DFT results

According to r2SCAN, Ti3P (space group P42/n) has a shear modulus of 87.2 GPa, a Young's modulus of 219 GPa, a Poisson ratio (ν) of 0.26, a ρ_calc of 4.72 g/cm3, a bulk modulus of 150 GPa and a universal anisotropy factor AU of 0.01. Measurements on it find a density of 4.64 g/cm³ (X-ray). At the r2SCAN level, Al5Ir2Ca (space group Immm) shows a ⟨q_Bader⟩(Ca) of 1.42 e, a ⟨q_Bader⟩(Ir) of -4.49 e and a ⟨q_Bader⟩(Al) of 1.51 e. According to r2SCAN, Sr3In4Pb (space group Cmcm) has a n(Pb 6p) per atom summed over filled states of 3.6 and a centre of gravity of the occupied Pb 6p states with respect to the Fermi energy of -1.96 eV. At the r2SCAN level, Ca2AgAu2 (space group Immm) shows an unscreened intraband plasma energy of 5.17 eV, a lowest principal unscreened plasma frequency of 4.39 eV, an energy of the lowest plasmon mode of 8.32 eV, a plasmonic FOM (−Re ε/Im ε) at 633 nm of 1.4, a total solar absorptance of an opaque surface of 32 % and a visible transmittance T_vis at a film thickness of 10 nm of 47 %. According to r2SCAN, Pt12VTi3 (space group P4/mmm) has a magnetic moment per atom of 0.12 Bohr magnetons per atom. According to r2SCAN, YMn6Sn4Ge2 (space group P6/mmm) has a DOS at the Fermi level of 0.52 per eV per atom. At the r2SCAN+rVV10 level, BaCs6Br8 (space group R-3) shows a distance to the convex hull of 52 meV/atom, a cohesive energy of the solid of 3.36 eV per atom and a ρ_calc of 3.91 g/cm3. At the r2SCAN level, Rb2PaP2O8 (space group P-3) shows an E_VBM − E_VBM(opposite spin) of 3.58 eV and an energy separation between the spin-up and spin-down conduction band minima of 0.23 eV. According to r2SCAN, Al2Rh3Fe (space group P4/mmm) has a d ln M/d ln V of 0.39 and a bulk modulus of 214 GPa. At the r2SCAN level, Pd9Rh3Ta4 (space group P-6m2) shows a DOS at the Fermi level of 0.27 per eV per atom. According to r2SCAN, Mo3MnB3 (space group Cmcm) has an electric field gradient Vzz at Mn of 1.04 ×10²¹ V/m², an EFG asymmetry parameter η at the Mn site of 0.27, an absolute value of the nuclear quadrupole coupling constant of manganese of 8.31 MHz and a highest ν_NQR(Mn) of 2.46 MHz. At the r2SCAN+U level, AlCoO3 (space group R-3) shows a distance to the convex hull of 48 meV/atom and a ρ_calc of 5.21 g/cm3. According to r2SCAN, Mg5In2Ga5 (space group C2/m) has an atomic volume of 20.1 Å³/atom. According to r2SCAN, KAuF6 (potassium hexafluoroaurate) (space group R-3m) has an electron DOS effective mass of 12 mₑ, a conduction-band effective DOS at 300 K of 1.1e+21 cm⁻³, an energy distance from the lowest conduction band to the next of 0.00 eV, an effective mass of a hole (m*h) of 4.6 mₑ, a hole DOS mass mdh of 9.3 mₑ and a valence band effective density of states Nv at 300 K of 7.1e+20 cm⁻³. According to r2SCAN+rVV10, Al3Bi5Cl12 (space group R-3c) has an energy offset between the first and second valence bands of 0.00 eV. At the r2SCAN level, SrPt2InSi (space group P4/nmm) shows a wavelength of the reflectance dip of 550 nm and a R at the reflectance dip of 56 %. At the r2SCAN level, Am2Fe2O3Se2 (space group I4/mmm) shows an atomic volume of 16.5 Å³/atom. According to r2SCAN, V2WMo3 (space group Cmmm) has a colour parameter L* of 81, a CIE a* of 0.00, a CIE 1976 b* coordinate of 1 and a chroma in the CIE L*a*b* colour space of 1. At the r2SCAN level, Ag6InGa (space group P4/mmm) shows an average Bader volume per Ag atom of 17.9 Å³, an average Bader volume per In atom of 18.3 Å³ and an average Bader volume per Ga atom of 15.8 Å³. According to r2SCAN, Zn6CuNi (space group I4/mmm) has an absolute value of the nuclear quadrupole coupling constant of copper of 12.7 MHz and a highest ν_NQR(Cu) of 6.37 MHz. At the r2SCAN level, Cu2Pd5Nb (space group I4/mmm) shows an ωp of 3.43 eV, a root-mean-square Fermi velocity of 4.85 ×10⁵ m/s, a ρ·λ of 22.4 ×10⁻¹⁶ Ω m², a minimum plasma frequency of 3.19 eV, a plasma frequency along the direction where it is highest of 3.86 eV and a product of bulk resistivity and mean free path (ρ0λ) along the optimal axis of 20.5 ×10⁻¹⁶ Ω m². According to r2SCAN, WV4Hf (space group F-43m) has a SOC-corrected cohesive energy of 5.39 eV per atom. According to r2SCAN, Nb3ZrC4 (space group R-3m) has an average Bader volume per Zr atom of 11.1 Å³, an average Bader volume per Nb atom of 11.0 Å³ and an average Bader volume per C atom of 12.3 Å³. According to r2SCAN, Sn2Ti8C3N3 (space group P-3m1) has a volume-normalised absorption cross-section of a small spherical particle in water over 400–700 nm of 16 μm²/μm³ and a volume-normalised absorption cross-section of a small spherical particle in water over 700–1350 nm of 4.4 μm²/μm³.